First-principles data

* triclinic C24H16CoN10Se2 [P-1]: r2SCAN+rVV10 opposite-spin valence band edge below the VBM 0.32 eV, energy separation between the spin-up and spin-down conduction band minima 0.45 eV
* monoclinic C4H12N12Na2O6 [C2/m]: r2SCAN+rVV10 first-neighbor distance r(O–H) 0.97 Å, d_NN(N–N) 1.30 Å, first-neighbor distance r(C–N) 1.34 Å, first-neighbor distance r(Na–O) 2.36 Å